DFT results

When the (100) surface plane of VZnGa2 (I-4m2) (t_film = 3.6 Å) is calculated with r²SCAN (remark: doubtful: it includes the strain energy of another functional's geometry), the surface energy γ is 1.80 J m-2.
When the (110) surface of Sc2ZnGa (Fm-3m) (9.3 Å film) is calculated with N12 (remark: doubtful: it includes the strain energy of another functional's geometry), the surface energy γ is 1.51 J m-2.
When the (11-20) surface plane of Sb3Te2 (R-3m) (t_film = 10.5 Å) is calculated with GGA-PBEsol, the surface energy γ is 0.46 J m-2.
We ran EAM (force field) on the (11-20) surface of CoPt2Cu (R3m) (4.0 Å film) and found that its surface energy γ is 2.48 J m-2.
We ran GGA-PBEsol on the (10-10) surface plane of Zr3Co2PtAl3 (P-62m) (t_film = 12.0 Å) and found that its surface energy γ is 2.30 J m-2.
We ran PBEsol+D3(BJ) on the (100) surface plane of Ga3NP2 (I-4m2) (t_film = 7.3 Å) and found that its surface energy γ is 1.15 J m-2.
When the (10-10) surface plane of magnesium nitride (P6_3/mmc) (t_film = 12.0 Å) is calculated with vdW-DF-cx (remark: doubtful: it includes the strain energy of another functional's geometry), the surface energy γ is 1.50 J m-2.
We ran HSE on the (010) surface plane of Ru2Co2NiAl5 (Amm2) (t_film = 6.1 Å) (remark: doubtful: it includes the strain energy of another functional's geometry) and found that its surface energy γ is 2.14 J m-2.
When the (100) surface plane of Ti2ZnSn (I4/mmm) (t_film = 4.0 Å) is calculated with rev-vdW-DF2 (remark: doubtful: it includes the strain energy of another functional's geometry), the surface energy γ is 1.49 J m-2.
When the (100) surface plane of Sr3AsSb (Pmmn) (t_film = 7.1 Å) is calculated with DFT-LDA (remark: doubtful: it includes the strain energy of another functional's geometry), the surface energy γ is 0.95 J m-2.
We ran r²SCAN on the (100) surface plane of Ba2Sr6Ca (C2/m) (t_film = 12.6 Å) and found that its surface energy γ is 0.43 J m-2.
We ran HSE on the (100) surface plane of BaCaPt (P4/nmm) (t_film = 11.8 Å) (remark: doubtful: it includes the strain energy of another functional's geometry) and found that its surface energy γ is 0.40 J m-2.